| crystal | case | method | E_rel (lowest found at r = 4.87 Å, q = 0, zero at the nearest pair) [eV] | E_rel (lowest found at r = 4.98 Å, q = 0, zero at the nearest pair) [eV] |
|---|---|---|---|---|
| monoclinic HfO2 | complex formed by Ba incorporated on the Hf sublattice and the O vacancy | r2SCAN | 2.48 | 2.31 |